* the reaction MoOBr4* → MoOBr3* + Br* on Si-terminated tetragonal MoSi2(112): RPBE//rev-vdW-DF2 (remark: further bonds break past the saddle) apparent activation energy relative to the gas-phase reactant -1.75 eV
* reaction RuCp2* → Ru(cyclo[CCHCHCHCH])(Cp)* + H* on Ru(0001) precovered with 3.8 NH per nm², slab cell with a surface area of 1.59 nm²: optB88-vdW//rev-vdW-DF2 (remark: the same calculation in rev-vdW-DF2 missed its lab check on clean surfaces' barriers; any barrier to entering the layer is left out) apparent activation energy relative to the gas-phase reactant -0.37 eV
* decomposition of surface-bound Co(CH2CHCH2)(CO)3 to surface-bound Co(CO)3 and CH2CHCH2 on silicon-terminated CoSi2(111): optB88-vdW//rev-vdW-DF2 (remark: the same calculation in rev-vdW-DF2 missed its lab check; DFT didn't follow the whole path) apparent activation energy relative to the gas-phase reactant 0.17 eV
* elementary step *SiCl3OC(CH3)(CHC(CH3)(O)) → *SiCl2OC(CH3)(CHC(CH3)(O)) + *Cl on the Si termination of IrSi(011) (cell axes b < a < c): r²SCAN+rVV10//rev-vdW-DF2 (remark: the same calculation in rev-vdW-DF2 missed its lab check) apparent activation energy relative to the gas-phase reactant -1.68 eV
* the reaction cyclo[CH2CH2CH2CHCH]* → cyclo[CH2CH2CHCHCH]* + H* on Si-terminated Mo3Si(110): RPBE//rev-vdW-DF2 apparent activation energy relative to the gas-phase reactant 1.09 eV
* reaction Co(tmeda)Cl2* → CoCl2* + tmeda* on Co(0001), tmeda: tetramethylethylenediamine: r²SCAN+rVV10//rev-vdW-DF2 (remark: the same calculation in rev-vdW-DF2 missed its lab check; a lower path, on which other bonds change too, may exist; the barrier may be far too high, as the path may not begin at the reactant's lowest pose; it probably has a faster way to split; only an estimate, as no saddle converged) apparent activation energy relative to the gas-phase reactant -1.33 eV
* reaction Si2H6* → 2 SiH3* on Si-terminated C54-TiSi2(111) precovered with 4.4 CH3CH(CH3)O per nm², slab cell with a surface area of 1.36 nm²: rev-vdW-DF2 (remark: this method missed its lab check on clean surfaces' barriers; the layer has a lower arrangement that the search missed; the surface itself rearranges; counts from the reactant's rearranged layer; the top may be too high, as its layer is in a higher form than the reactant's; the search may have missed a lower arrangement of the layer; only an estimate, as no saddle converged) apparent activation energy relative to the gas-phase reactant 1.06 eV
* decomposition of surface-bound SiH4 to surface-bound SiH3 and hydrogen adatom on Mo(321): RPBE//rev-vdW-DF2 (remark: the path may rise further; it probably has a faster way to split; only an estimate, as no saddle converged; a reactant or product has no intact minimum) apparent activation energy relative to the gas-phase reactant -1.59 eV